According to PBEsol, LaAuS2 in Pnnm has a conduction-band effective mass of 0.33 mₑ. According to r2SCAN+D3(BJ), C₁₆H₆Cl₂N₄ in P2₁/c (at 1 GPa) (remark: doubtful: the cell may not be fully relaxed) has a conduction-band effective mass of 2.04 mₑ. At the r²SCAN level, NaAg3C4N4S4 in P1 (remark: doubtful) shows a conduction-band effective mass of 1.95 mₑ. At the r²SCAN level, YSO in P1 shows a conduction-band effective mass of 0.95 mₑ. At the r²SCAN level, ordered CdGe₀.₅Si₀.₅N₂ in I4̄2m (on the lattice of Zn2GeSiN4) shows a conduction-band effective mass of 0.26 mₑ. According to HSE06, ZnCsP in P6̄m2 (-2.4% uniaxial strain along [1-100]) has a conduction-band effective mass of 0.23 mₑ. According to r²SCAN, AgCsS₃ in C2/c has a conduction-band effective mass of 0.52 mₑ. At the HSE06 level, ZnLi₂GeTe₄ in I4̄2m shows a conduction-band effective mass of 0.24 mₑ. According to rVV10, C6H5FN2 in P-1 (at 6 GPa) (remark: doubtful: this method may have relaxed the cell to another structure than the given one) has a conduction-band effective mass of 4.26 mₑ. According to TPSS, C14H18Ag2Cl4N2 in C2/m (remark: doubtful) has a conduction-band effective mass of 1.69 mₑ. At the r2SCAN+D3(BJ) level, H₂InCl₅ in P1 (on the lattice of H2GaCl5) shows a conduction-band effective mass of 0.77 mₑ. According to r2SCAN+D3(BJ)+SOC, C₂₀H₁₆Br₂ in P1̄ (at 3 GPa) has a conduction-band effective mass of 1.21 mₑ. According to rev-vdW-DF2, SO2 in Aea2 (at 1.5 GPa) has a conduction-band effective mass of 2.05 mₑ. At the mBEEF level, SrSiTaVO₈ in P3 shows a conduction-band effective mass of 4.56 mₑ. According to PBEsol, Ag₃ScAs₂O₈ in C2/m (+1.6% biaxial strain in the (100) plane) has a conduction-band effective mass of 0.36 mₑ. At the PBEsol level, hexagonal NiSrO₃ shows a conduction-band effective mass of 1.22 mₑ. At the LDA level, BiK₂SbO₄ in C2 shows a conduction-band effective mass of 0.65 mₑ. According to r2SCAN+D3(BJ), YLiO₂ in P4/nmm (on the lattice of LiBiO2) has a conduction-band effective mass of 0.61 mₑ. According to LAK, RbK4CuAs2 in R-3m has a conduction-band effective mass of 0.24 mₑ. At the r2SCAN-L level, an atomically thin sheet of ordered ZrS₁.₅Se₀.₅ shows a conduction-band effective mass of 0.51 mₑ. At the r²SCAN level, Sc₂SrO₄ in Ama2 shows a conduction-band effective mass of 0.56 mₑ. According to HSE06+D3, C₂Cl₄N₃P in Cmcm (+0.5% biaxial strain in the (001) plane) (remark: doubtful) has a conduction-band effective mass of 4.74 mₑ. At the r2SCAN+rVV10 level, Mg₂Pb₃S₅ in R3m shows a conduction-band effective mass of 0.55 mₑ. According to SCAN, InKS₂ in C2 has a conduction-band effective mass of 0.38 mₑ. At the mBJ level, Mg₂PbO₃ in Immm shows a conduction-band effective mass of 0.35 mₑ. At the TM level, IrSbTe in P213 shows a conduction-band effective mass of 0.62 mₑ. At the r²SCAN level, ordered Mg₀.₅Zn₀.₅O in C2/m (at 16 GPa) (remark: doubtful: the pseudopotential, basis or grid may have caused an error) shows a conduction-band effective mass of 0.32 mₑ. At the HISS level, C₆H₁₄Fe₂N₄O₄Se₂ in P1̄ (remark: doubtful) shows a conduction-band effective mass of 8.50 mₑ. At the LDA level, Zr₃Sr₂O₈ in C2/m shows a conduction-band effective mass of 1.28 mₑ. At the AM05 level, AlGaInScAs₄ in Pm shows a conduction-band effective mass of 0.09 mₑ. According to LDA, PbHgMg₄Se₄Te₂ in Cm (+3% biaxial strain in the (010) plane, other dimensions held) has a conduction-band effective mass of 0.21 mₑ. At the PBEsol level, TlIBr6 in R-3m shows a conduction-band effective mass of 0.35 mₑ.